Calculated properties

crystal & case & functional & remark & ¹⁷O C_Q [MHz] \\
\hline
amorphous InGaZnO4 of low density (5.24 g/cm³) & O atom (bonded to 2 Ga and 1 Zn; 3.70 Å from the defect) at interstitial H (charge -1; as a hydroxyl; nearest metals Ga at 2.5 Å, In at 2.6 Å, Zn at 2.8 Å, In at 3.0 Å and In at 3.1 Å) & HSE06 on r2SCAN geometries & such values missed their lab check; a learned potential made the glass; metals trap two of the electrons, and in HSE06 such forms are almost never as stable as charge +1 & 5.29 \\